First-principles data

Ga2AsP(001) [P-4m2] [zincblende (100)] on GaP(100) [F-43m], coincidence cell 2; r2SCAN+rVV10 with dielectric-dependent hybrid r2SCAN band edges (remark: not checked against measurements); valence-band offset (Ga2AsP minus GaP) 0.32 eV; conduction-band offset (Ga2AsP minus GaP) -0.14 eV
Pt3Sr on amorphous SiO2; DFT (r2SCAN) (remark: a learned potential made the glass); EWF 3.352 eV; Φm of the separated electrode 2.261 eV; unrelaxed interfacial separation energy per unit area 1.375 J/m^2
MoSi2(001) [I4/mmm]/InGaO3(10-12) [P63/mmc] interface; r2SCAN+rVV10 with HSE06 band edges (remark: this method failed a lab check: a barrier's change between two metals on one substrate); n-type barrier height -0.10 eV; p-type barrier height 3.39 eV
MgTe0.8125S0.1875/CdTe on CdTe(001); HSE06+SOC; conduction-band offset (CdTe minus MgTe0.8125S0.1875) -0.821 eV; valence-band offset (MgTe0.8125S0.1875 minus CdTe) -0.589 eV; calculated Eg(MgS0.1875Te0.8125) 2.677 eV; calculated Eg(CdTe) 1.266 eV
SrPd2(100) [Fd-3m]/ZrSiS(001) [P4/nmm]; r2SCAN+rVV10; interfacial work of separation 1.46 J/m^2; minimum interfacial distance 2.36 Å; ΔΦ (SrPd2 relative to ZrSiS) -0.99 eV
MgSb2O6(001) [P42/mnm] on AgGaTe2(101) [I-42d]; r2SCAN+rVV10 with HSE06 band edges; valence-band offset (MgSb2O6 minus AgGaTe2) -2.13 eV; conduction-band offset (MgSb2O6 minus AgGaTe2) 0.08 eV
Mg3La in contact with SiGe(110); r2SCAN with HSE06 band edges (remark: this method failed its lab check); n-type barrier height 0.72 eV; p-type barrier height 0.31 eV
Pt2Si on Si(001), with segregated In; r2SCAN with HSE06 band edges (remark: this method failed its lab check); n-type barrier height 0.59 eV; p-type barrier height 0.53 eV
HfSiO4 with a crystalline Ir3Al metal gate; DFT (r2SCAN) (remark: a learned potential made the glass); Φm of the separated electrode 4.977 eV; unrelaxed interfacial separation energy per unit area 1.551 J/m^2
Mo5Si3 on Ga2AsSb(001); DFT (r2SCAN); interfacial energy σ 1.66 J/m^2
interstitial fluorine impurity at the interface between Ti(0001) and 4H-SiC(0001), 3.05×10¹⁴ per cm²; DFT (r2SCAN) (remark: a lone dopant may differ; an idealized interface; this method failed its lab check on Si and Ge); electron Schottky barrier height shift, doped minus undoped 0.01 eV
Ca2GeO4(010) [Pnma]/HfO2(011) [Pbca]; r2SCAN+rVV10; interfacial work of separation 2.21 J/m^2; minimum interfacial distance 2.00 Å; interface dipole -0.87 eV
V(110) on a ThO2(110) (fluorite type) substrate; r2SCAN+rVV10; interface distance d_int 1.44 Å
K2HgO2(001) [I4/mmm]/Si(100) [Fd-3m]; r2SCAN+rVV10; minimum interfacial distance 1.58 Å; interface dipole -1.76 eV
InSe(0001) [P-6m2]/InGaO3(0001) [P63/mmc]; r2SCAN+rVV10; interfacial work of separation 0.25 J/m^2; minimum interfacial distance 3.19 Å; interface dipole -0.32 eV
Ti(0001) on a Ti-terminated Ti3SiC2(0001) (312 MAX type) substrate; r2SCAN+rVV10 (remark: this method failed its lab check); interfacial work of separation 4.11 J/m^2; adhesion energy Wad (capped at twice the metal's surface energy) 4.11 J/m^2
Zn0.8125Mg0.1875O/ZnO on Cd0.125Zn0.875O(0001); HSE06+SOC (remark: this method failed a lab check: barrier for holes); valence-band offset (Zn0.8125Mg0.1875O minus ZnO) -0.119 eV
TlCl(110) [Pm-3m]/Bi2Te3(0001) [R-3m]; r2SCAN+rVV10; interfacial work of separation 0.28 J/m^2; minimum interfacial distance 3.53 Å; interface dipole 0.11 eV
Ni3B in contact with GaSb(001); DFT (r2SCAN); interfacial energy σ 0.93 J/m^2
Rh(111) on a Ti-terminated PbTiO3(100) (tetragonal perovskite type) substrate; r2SCAN+rVV10 with HSE06 band edges; n-type barrier height 1.12 eV
CrB(010) [Cmcm]/W(100) [Im-3m]; r2SCAN+rVV10; interfacial work of separation 6.23 J/m^2; minimum interfacial distance 2.14 Å; ΔΦ (CrB relative to W) 0.55 eV
C49-TiSi2(010)/Si(001) interface with interstitial H, 0.84×10¹⁴ per cm²; DFT (r2SCAN) (remark: another sort of site lies lower; the contact is strongly strained; an idealized interface; this method failed its lab check); segregation energy from bulk Si -1.47 eV; segregation energy from bulk C49-TiSi2 -0.85 eV
Ir(111) on a SnO2-terminated BaSnO3(001) (cubic perovskite type) substrate; r2SCAN+rVV10 (remark: this method failed a lab check: a work of adhesion's change between two substrates); interfacial work of separation 1.89 J/m^2; adhesion energy Wad (capped at twice the metal's surface energy) 1.89 J/m^2; θc 110 degrees
Ag2GeO3(001) [P212121] on KAuO2(011) [Pmmm]; r2SCAN+rVV10 with HSE06 band edges; valence-band offset (Ag2GeO3 minus KAuO2) 0.63 eV; conduction-band offset (Ag2GeO3 minus KAuO2) -1.03 eV
AuCu3 on Ge(001); r2SCAN with HSE06 band edges (remark: this method failed its lab check); n-type barrier height 0.63 eV; p-type barrier height 0.02 eV
Zr2Rh in contact with GaN(000-1); DFT (r2SCAN); interfacial energy σ -1.39 J/m^2
vertical SnS/ZrS2 heterostructure of monolayers; r2SCAN+rVV10 (remark: unreliable, as it has next to no gap); interlayer binding energy 17.86 meV Å⁻²; vertical distance between the layers 3.194 Å; interface dipole -0.464 eV
ZrO2 with a Be metal gate; DFT (r2SCAN) (remark: a learned potential made the glass); Φm of the separated electrode 4.082 eV; unrelaxed interfacial separation energy per unit area 2.974 J/m^2
Pt_Ti at the C49-TiSi2(010)/Si(001) interface, 1.69×10¹⁴ per cm²; hybrid DFT (HSE06) (remark: another sort of site lies lower; the contact is strongly strained; an idealized interface; the same calculation in r2SCAN failed its lab check); energy on the substitutional site in the first atomic layer of Si relative to the main interface site -0.48 eV; relative defect energy of X_Ti in the interface, referred to the main interface site 0.00 eV; relative substitution energy, Ti site, C49-TiSi2 bulk, vs. main interface site 2.54 eV
NbB2(10-11) [P6/mmm]/BaTiO3(100) [P4mm] interface; r2SCAN+rVV10 with HSE06 band edges (remark: this method failed a lab check: a barrier's change between two metals on one substrate); n-type barrier height 0.27 eV; p-type barrier height 3.01 eV
PtSn2 in contact with Ge(001); DFT (r2SCAN); interfacial energy σ 0.67 J/m^2
amorphous Si0.6Tb0.4O1.8 on monolayer WS2; DFT (r2SCAN) (remark: a learned potential made the glass; this method failed its lab check); gate dielectric density 4.572 g/cm3; relative permittivity of the insulating film at optical frequencies 2.786